First-principles data

Formula & Case & Theory & Remark & Segregation energy at the most stable site, relative to a substitutional site in bulk Rh (negative = favorable segregation) [eV] \\
\hline
Ru at the Σ5 (001) twist grain boundary in fcc Rh & solute coverage of one atom per 0.72 nm² & r²SCAN & this method missed its lab check & -0.07 \\